Calculated properties

Formula, System, Method, Remark, Zn 2p3/2 BE shift from the substrate signal [eV]
"InGaZnO4 (amorphous, bare surface)", "surface Zn atom (bonded to 3 O, and to N of the adsorbate; 1.5 Å below the adsorbate-free surface's top heavy atom) beside intact adsorbed trisilylamine, adsorbed at a surface density of 0.86 × 10¹⁴ per cm²", HSE06 ΔSCF on r2SCAN+rVV10 geometries, "its lab check passed, but had no case like this; one small patch, and a learned potential made the glass; at best metastable, as a reacted form is lower", 0.26
"hydroxylated wurtzite ZnO(0001), with 5.6 bridging OH per nm²", "surface Zn atom (bonded to 3 O, and to Cl of the adsorbate; 1.3 Å below the adsorbate-free surface's top heavy atom) beside intact adsorbed MoO2Cl2, coverage 0.92 per nm²", HSE06 ΔSCF on r2SCAN+rVV10 geometries, "its lab check passed, but had no case like this; the slab has an unscreened polarization field; partly dissociated, with a bond stretched by over 18%; the slab's own field lowers the top's lines by roughly 0.2 eV against the substrate's; a bond of the surface opens", 0.42